WGeSi in P4/mmm / PET-OMat-S (machine-learned potential) / ΔE_f: -0.10 eV atom⁻¹
(100)-oriented LaNiSi surface in I41md, 8.4 Å thick film / PET-OMat-S (machine-learned potential) / surface energy per unit area: 1.11 J/m^2
yttrium oxytelluride (Y2O2Te) in I4/mmm, (100) face, 3.9 Å thick film / GGA-PBEsol / E_vac − E_VBM: 4.49 eV
ZrTi2N3 in P-3m1 / GGA-PBEsol / ΔE_f: -1.88 eV atom⁻¹
ordered Ga0.25Al0.75N in P-42m, neutral gallium vacancy defect (v_Ga), biaxially strained by -3% in the (001) plane, supercell of 32 atoms, pure-element chemical potentials / MACE-MPA-0 (machine-learned potential) / defect formation energy: 6.84 eV
TiSiC2 in P3m1, neutral Ti vacancy (site 3 of 3), 36-atom cell / r²SCAN / average nearest-neighbor outward relaxation at the defect site: 0.089 Å / largest host-atom relaxation distance: 0.214 Å
(100)-oriented Li2AgAlN2 surface in Pmn21, 9.7 Å thick film / GGA-PBE (remark: doubtful: the cells may differ in a second way, such as a distortion that only some of them made, so their differences needn't come from the stated change) / average nearest-neighbor distance ⟨d_NN⟩: 1.946 Å / slab thickness between the outermost nuclei: 9.800 Å / minimum atomic pair distance r_min: 1.818 Å
(100)-oriented ordered Sc0.8Al0.2N surface in C2/m, 4.5 Å thick film / GGA-PBEsol / workfunction: 3.54 eV
TaWS4 in Pmma / r2SCAN+SOC / near-Fermi-level density of states (DOS, window half-width ≈ 0.4 eV): 0.365 states/eV per atom
ordered AlSb0.25As0.75 in P-43m / GW (G0W0@PBEsol) / calculated energy band gap: 1.20 eV
PtPdGeSi in Pm, Fe substituting for Pt (site 2 of 2), 1 in 8 / GGA-PBEsol / energy of substitution: 0.53 eV
Al5BP6 in Cm, neutral H interstitial, 36-atom cell, from the pure elements / MACE-MPA-0 (machine-learned potential) / defect formation energy: -0.28 eV
Ni2Si in Pnma, (010) surface, 5.6 Å film / GGA-PBEsol / calculated energy band gap: 0.00 eV [experiment: bulk Ni2Si (Pnma): band gap = 0 eV (metallic, no gap)]
ordered Mg0.5Zn0.5Se in P3m1, neutral selenium vacancy defect (v_Se) (next to 1 Mg and 3 Zn), 36-atom supercell / GGA-PBE / average nearest-neighbor outward relaxation at the defect site: -0.060 Å / largest host-atom relaxation distance: 0.891 Å
Nb2Mo2S3Se2Te3 in Pm / PBE+D3(BJ) / mean interatomic distance between molybdenum and its 6 nearest neighbouring atoms: 2.597 Å / mean interatomic distance between niobium and its 6 nearest neighbouring atoms: 2.569 Å
WMoS3Se in Cm, sheet, 2 layers / GGA-PBE (remark: doubtful) / E_vac − E_VBM: 5.51 eV